At the DFT (r2SCAN) level, TmPt2Si2 (space group I4/mmm, no. 139) shows an RMS Fermi velocity v$_F$,rms of 5.83 10⁵ m/s.

According to DFT (r2SCAN), TlHf$_2$C MAX phase has a crystal density of 13.41 g/cm^3, a signed distance to the hull of all other phases (positive above) of -41 meV per atom, a cohesive energy per atom of 6.33 eV/atom and a density of states at the Fermi energy of 0.23 per eV per atom. Experiment gives it a density of 13.65 g/cm³ (M2AX (211 MAX phase), theoretical density from lattice parameters).

At the DFT (r2SCAN) level, a (100) slab of PtCaSi (space group P2$_1$3) shows a specific surface energy of 1.35 J/m².

According to DFT (r2SCAN), ZnNaSb (space group P6$_3$mc) has a crystal density of 5.16 g/cm^3, a signed distance to the hull of all other phases (positive above) of 6 meV per atom and a cohesive energy per atom of 2.11 eV/atom.

According to DFT (r2SCAN), TlKO$_2$ (space group R$\bar{3}$m) has a pressure coefficient of the mean refractive index of -5.03 10⁻³ per GPa, a largest stress-optical coefficient of 28.55 per TPa and a maximum acousto-optic figure of merit M$_2$ for longitudinal waves of 19 10⁻¹⁵ s³/kg.

According to DFT (r2SCAN), a (211) slab of Pt$_2$LuSi (space group Pnma) has a vacuum work function of 4.37 eV.

According to DFT (r2SCAN), FeBi2 (space group I4/mcm) (no spin) has a crystal density of 12.19 g/cm^3, a cohesive energy per atom of 2.35 eV/atom and a density of states at the Fermi energy of 0.914 per eV per atom.

According to PBEsol, at 300 K with vibrations, beta″-Al$_3$Mg has a V(300 K) from PBEsol including phonons of 17.80 Å3/atom.

According to DFT (r2SCAN), NaSbF6 (space group Fm-3m) (remark: without LO-TO splitting) has a highest-frequency Γ mode without LO–TO splitting of 655 cm-1.

According to DFT (r2SCAN), PdHf$_2$H$_2$ (space group I4/mmm) has a ΔH$_f$ of -0.55 eV/atom.

At the DFT (r2SCAN) level, AlPd$_2$Y (space group Fm$\bar{3}$m) shows a ΔH$_f$ of -0.86 eV/atom.

At the r2SCAN+rVV10 level, LuTlSe$_2$ (space group R$\bar{3}$m) shows a ΔH$_f$ of -1.55 eV/atom.

At the r2SCAN+D4 level, HfNBr (space group Pmmn) shows a crystal density of 7.05 g/cm^3 and a signed distance to the hull of all other phases (positive above) of 11 meV per atom.

At the r2SCAN+rVV10 level, LiKTe (space group P6$_3$/mmc) shows a total (electronic + ionic) dielectric constant of 7.6.

According to DFT (r2SCAN), L10 ZnPt has a total magnetic moment per atom of 0.00 μB per atom.

At the DFT (r2SCAN) level, hexagonal ZnLiSb shows a harmonic vibrational heat capacity per unit volume at 298 K calculated with r2SCAN of 1.94 MJ/(m³·K).